Calculated properties

* Y$_2$CdCu (space group P4/mmm): PET-MAD-S 1.6 (machine-learned potential) VRH shear modulus G 35.02 GPa, VRH Young's modulus 88.48 GPa, elastic stiffness constant C$_{11}$ 114.8 GPa, elastic stiffness constant C$_{12}$ 27.81 GPa, elastic stiffness constant C$_{13}$ 44.24 GPa, elastic stiffness constant C$_{33}$ 98.60 GPa
* Cs$_2$VI$_3$F (space group Immm), +3% [010] uniaxial strain: DFT-r2SCAN magnetic moment per atom 0.43 μ_B/atom